Simulation summary

AgBiGe$_{2}$S$_{6}$ in C2/c, No. 15
functional: r2SCAN meta-GGA
silver 4d occupation number per atom: 9.8
occupied Ag 4d band center relative to the valence band maximum: -2.94 eV
bismuth 6s occupation number per atom: 2.0
occupied Bi 6s band center relative to the valence band maximum: -10.33 eV
bismuth 6p occupation number per atom: 2.1
germanium 4s occupation number per atom: 1.2

C$_{14}$H$_{13}$AuClN$_{3}$ in P$\bar{1}$, No. 2
functional: r²SCAN+rVV10
carbon 2p occupation number per atom: 2.8
occupied C 2p band center relative to the valence band maximum: -4.79 eV
chlorine 3p occupation number per atom: 5.6
occupied Cl 3p band center relative to the valence band maximum: -1.57 eV

NaCrZr$_{2}$F$_{11}$ in C2/m, No. 12
functional: r²SCAN+U
chromium 3d occupation number per atom: 4.2
occupied Cr 3d band center relative to the valence band maximum: -1.81 eV
zirconium 4d occupation number per atom: 1.5
occupied Zr 4d band center relative to the valence band maximum: -7.65 eV
fluorine 2p occupation number per atom: 5.6
occupied F 2p band center relative to the valence band maximum: -6.52 eV

KAg$_{2}$AcI$_{6}$ in R$\bar{3}$, No. 148
functional: r²SCAN+rVV10
potassium 3p occupation number per atom: 6.0
occupied K 3p band center relative to the valence band maximum: -12.68 eV
silver 4d occupation number per atom: 9.9
occupied Ag 4d band center relative to the valence band maximum: -2.30 eV
actinium 6d occupation number per atom: 1.7
actinium 5f occupation number per atom: 0.5

Y$_{3}$Ru$_{4}$Ga$_{4}$ in Immm, No. 71
functional: r2SCAN meta-GGA
yttrium 4d occupation number per atom: 2.0
occupied Y 4d band center relative to the Fermi level: -2.32 eV
ruthenium 4d occupation number per atom: 7.4
occupied Ru 4d band center relative to the Fermi level: -2.03 eV
gallium 4s occupation number per atom: 1.1
occupied Ga 4s band center relative to the Fermi level: -6.77 eV

NaNiCo3O8 in C2/m
functional: r²SCAN+U
nickel 3d occupation number per atom: 8.0
occupied Ni 3d band center relative to the valence band maximum: -3.60 eV
cobalt 3d occupation number per atom: 7.0
occupied Co 3d band center relative to the valence band maximum: -2.90 eV
oxygen 2p occupation number per atom: 4.9
occupied O 2p band center relative to the valence band maximum: -2.96 eV

Pd8Au2Sn in C2/m
functional: r2SCAN meta-GGA
tin 5p occupation number per atom: 2.4
occupied Sn 5p band center relative to the Fermi level: -4.20 eV

ScPdAuZn in F$\bar{4}$3m, No. 216
functional: r2SCAN meta-GGA
zinc 3d occupation number per atom: 10
occupied Zn 3d band center relative to the Fermi level: -7.44 eV

RuPdPt$_{6}$ in P4/mmm, No. 123
functional: r2SCAN meta-GGA
ruthenium 4d occupation number per atom: 7.0
occupied Ru 4d band center relative to the Fermi level: -3.22 eV
palladium 4d occupation number per atom: 9.2
occupied Pd 4d band center relative to the Fermi level: -2.83 eV
platinum 5d occupation number per atom: 8.9
occupied Pt 5d band center relative to the Fermi level: -3.54 eV

MnCoP in Pnma
functional: r2SCAN meta-GGA
manganese 3d occupation number per atom: 5.7
occupied Mn 3d band center relative to the Fermi level: -2.80 eV
cobalt 3d occupation number per atom: 8.0
occupied Co 3d band center relative to the Fermi level: -2.34 eV
phosphorus 3p occupation number per atom: 3.8
occupied P 3p band center relative to the Fermi level: -5.71 eV

Sc$_{2}$TeO$_{6}$ (scandium tellurate) in P4$_{2}$/mnm, No. 136
functional: r2SCAN meta-GGA
scandium 3d occupation number per atom: 1.1
occupied Sc 3d band center relative to the valence band maximum: -3.02 eV
tellurium 5s occupation number per atom: 0.7
occupied Te 5s band center relative to the valence band maximum: -9.49 eV
tellurium 5p occupation number per atom: 1.2
occupied Te 5p band center relative to the valence band maximum: -5.60 eV

Ba$_{2}$ZnSn$_{3}$ in Fmmm, No. 69
functional: r2SCAN meta-GGA
barium 5p occupation number per atom: 6.0
occupied Ba 5p band center relative to the Fermi level: -14.09 eV
zinc 3d occupation number per atom: 10
occupied Zn 3d band center relative to the Fermi level: -7.85 eV
tin 5s occupation number per atom: 1.6
occupied Sn 5s band center relative to the Fermi level: -7.69 eV

C$_{13}$H$_{14}$AgClN$_{2}$O$_{4}$S$_{2}$ in P$\bar{1}$, No. 2
functional: r²SCAN+rVV10
nitrogen 2p occupation number per atom: 3.5
occupied N 2p band center relative to the valence band maximum: -5.01 eV
hydrogen 1s occupation number per atom: 0.7
occupied H 1s band center relative to the valence band maximum: -6.13 eV
sulfur 3p occupation number per atom: 3.9
occupied S 3p band center relative to the valence band maximum: -3.11 eV

Sc$_{2}$Rh$_{5}$Ge in Pbam, No. 55
functional: r2SCAN meta-GGA
scandium 3d occupation number per atom: 1.8
occupied Sc 3d band center relative to the Fermi level: -2.53 eV
rhodium 4d occupation number per atom: 8.4
occupied Rh 4d band center relative to the Fermi level: -2.44 eV
germanium 4s occupation number per atom: 1.3
occupied Ge 4s band center relative to the Fermi level: -9.55 eV

Ti3Mo in Fm-3m
functional: r2SCAN meta-GGA
titanium 3d occupation number per atom: 2.9
occupied Ti 3d band center relative to the Fermi level: -1.31 eV
molybdenum 4d occupation number per atom: 5.6
occupied Mo 4d band center relative to the Fermi level: -1.62 eV

thomsenolite (NaCaAlF$_{6}$·H$_{2}$O)
functional: r2SCAN meta-GGA
aluminum 3p occupation number per atom: 0.5
occupied Al 3p band center relative to the valence band maximum: -3.15 eV
oxygen 2p occupation number per atom: 5.0
occupied O 2p band center relative to the valence band maximum: -2.46 eV
hydrogen 1s occupation number per atom: 0.3
occupied H 1s band center relative to the valence band maximum: -5.58 eV

LaCoGe$_{2}$ in Cmcm, No. 63
functional: r2SCAN meta-GGA
germanium 4s occupation number per atom: 1.4
occupied Ge 4s band center relative to the Fermi level: -8.68 eV
germanium 4p occupation number per atom: 2.8
occupied Ge 4p band center relative to the Fermi level: -2.97 eV

Y$_{4}$GePS$_{2}$ in P2/m, No. 10
functional: r2SCAN meta-GGA
yttrium 4d occupation number per atom: 2.0
germanium 4s occupation number per atom: 1.3
occupied Ge 4s band center relative to the Fermi level: -8.39 eV
germanium 4p occupation number per atom: 3.2
occupied Ge 4p band center relative to the Fermi level: -1.86 eV
phosphorus 3p occupation number per atom: 4.0

Ti$_{3}$NbMn in C2/m, No. 12
functional: r2SCAN meta-GGA
titanium 3d occupation number per atom: 2.9
occupied Ti 3d band center relative to the Fermi level: -1.59 eV
niobium 4d occupation number per atom: 4.5
occupied Nb 4d band center relative to the Fermi level: -1.72 eV
manganese 3d occupation number per atom: 6.0
occupied Mn 3d band center relative to the Fermi level: -1.52 eV

Fe3Pt5 in Cmmm
functional: r2SCAN meta-GGA
iron 3d occupation number per atom: 6.4
occupied Fe 3d band center relative to the Fermi level: -3.65 eV
platinum 5d occupation number per atom: 9.0
occupied Pt 5d band center relative to the Fermi level: -3.69 eV

PdPt$_{3}$Zn$_{4}$ in I4/mmm, No. 139
functional: r2SCAN meta-GGA
palladium 4d occupation number per atom: 9.5
occupied Pd 4d band center relative to the Fermi level: -3.22 eV
platinum 5d occupation number per atom: 9.3
occupied Pt 5d band center relative to the Fermi level: -3.40 eV
zinc 3d occupation number per atom: 10
occupied Zn 3d band center relative to the Fermi level: -7.43 eV

Fe$_{3}$Ir in P4/mmm, No. 123
functional: r2SCAN meta-GGA
iron 3d occupation number per atom: 6.6
occupied Fe 3d band center relative to the Fermi level: -2.87 eV
iridium 5d occupation number per atom: 8.1
occupied Ir 5d band center relative to the Fermi level: -3.49 eV

Na4CdUO6 in C2/m
functional: r2SCAN meta-GGA
cadmium 4d occupation number per atom: 9.9
occupied Cd 4d band center relative to the valence band maximum: -6.75 eV
uranium 6d occupation number per atom: 1.8
occupied U 6d band center relative to the valence band maximum: -3.00 eV
uranium 5f occupation number per atom: 2.5
occupied U 5f band center relative to the valence band maximum: -1.63 eV

Hf4InC2P in P-6m2
functional: r2SCAN meta-GGA
hafnium 5d occupation number per atom: 2.9
indium 5s occupation number per atom: 1.2
occupied In 5s band center relative to the Fermi level: -5.38 eV
indium 5p occupation number per atom: 2.3
occupied In 5p band center relative to the Fermi level: -2.42 eV
carbon 2p occupation number per atom: 3.4

Y$_{2}$ScGe$_{2}$ in P4/mbm, No. 127
functional: r2SCAN meta-GGA
germanium 4p occupation number per atom: 3.2
occupied Ge 4p band center relative to the Fermi level: -2.52 eV

Ca2Rh3Ir in P63/mmc
functional: r2SCAN meta-GGA
rhodium 4d occupation number per atom: 8.4
occupied Rh 4d band center relative to the Fermi level: -2.40 eV
iridium 5d occupation number per atom: 8.1
occupied Ir 5d band center relative to the Fermi level: -2.66 eV

CoRu$_{4}$Al$_{5}$ in P4/mmm, No. 123
functional: r2SCAN meta-GGA
cobalt 3d occupation number per atom: 8.0
occupied Co 3d band center relative to the Fermi level: -1.61 eV
ruthenium 4d occupation number per atom: 7.6
occupied Ru 4d band center relative to the Fermi level: -2.15 eV
aluminum 3p occupation number per atom: 2.0
occupied Al 3p band center relative to the Fermi level: -3.77 eV

Ba$_{3}$Sc$_{2}$HfO$_{9}$ in P$\bar{3}$m1, No. 164
functional: r2SCAN meta-GGA
barium 5p occupation number per atom: 5.9
occupied Ba 5p band center relative to the Fermi level: -10.42 eV
scandium 3d occupation number per atom: 1.2
occupied Sc 3d band center relative to the Fermi level: -2.13 eV
hafnium 5d occupation number per atom: 1.8
occupied Hf 5d band center relative to the Fermi level: -2.57 eV

C$_{16}$H$_{14}$IN$_{5}$ in P2$_{1}$, No. 4
functional: r²SCAN+rVV10
iodine 5p occupation number per atom: 5.0
occupied I 5p band center relative to the valence band maximum: -1.60 eV

Cs$_{3}$HClF in P2$_{1}$/m, No. 11
functional: r²SCAN+rVV10
fluorine 2p occupation number per atom: 5.8
occupied F 2p band center relative to the valence band maximum: -2.96 eV

LiCdCoF$_{6}$ in C2/c, No. 15
functional: r²SCAN+U
cadmium 4d occupation number per atom: 10
occupied Cd 4d band center relative to the valence band maximum: -4.93 eV
cobalt 3d occupation number per atom: 6.6
occupied Co 3d band center relative to the valence band maximum: -4.41 eV
fluorine 2p occupation number per atom: 5.7
occupied F 2p band center relative to the valence band maximum: -2.24 eV

LaSc4Ag5 in P4/mmm
functional: r2SCAN meta-GGA
silver 4d occupation number per atom: 9.7
occupied Ag 4d band center relative to the Fermi level: -5.30 eV